Simulation summary

Compound; Space group; System; Functional; Remark; Result
Ca₂Pd₂In₃(001); C2/m; 13.6 Å thin film; r²SCAN; -; work function 3.96 eV
LaRu₂Sb₂; -; film, in (101) orientation,, ~8 Å thick, indexed on the ordered crystal's axes, outermost Sb replaced by Bi; GGA-PBEsol; -; calculated band gap 0.00 eV
Ti₅C₄O; R-3m; neutral missing carbon atom (site 2 of 2), 40-atom simulation cell, with respect to the elemental phases; MS-PBEl; doubtful: it includes the strain energy of another functional's geometry; formation energy 0.80 eV
Sc₂TeSe; P-6m2; -; HSE; -; calculated band gap 0.00 eV
Ir3Pt; P4/mmm; Pd substituting for Pt, 1 in 8; HSE; doubtful: it includes the strain energy of another functional's geometry; substitution energy 0.16 eV
NaFeO₆I; P312; -; PET-OMat-S (machine-learned potential); -; volume 13.5 Å³ per atom
Cu2CdSnTe4; I-42m; N substituting for Te, 1 in 16; r²SCAN; -; "lattice constant a 6.151 Å; lattice constant c 12.19 Å; mean distance from the doped site to its 4 nearest neighbours 2.039 Å; change in volume per atom -4.705 %"
Nb3Ru3GeSi2; P-62m; -; PET-MAD-S 1.6 (machine-learned potential); -; "elastic constant C44 79.86 GPa; highest zone-centre vibration of the computed cell 396.6 cm⁻¹; Poisson's ratio (Hill average) 0.323; longitudinal speed of sound in a polycrystal 6.043 km/s; transverse speed of sound in a polycrystal 3.088 km/s; elastic Debye temperature 418.0 K"